First-principles data

1. Ag₃Al₂GaO₆ (C2/m): DFT-PBEsol orientationally averaged electronic relative permittivity εr,∞ 6.116, mean long-wavelength refractive index 2.473
2. Zn5InGe (P4/mmm): DFT (r2SCAN) N(E) within ~0.2 eV of EF 0.304 states/eV per atom